According to r2SCAN+rVV10, Pt2SnS6 [#162] has a modulus of rigidity of 22 GPa and a Young's modulus (Y) of 55 GPa.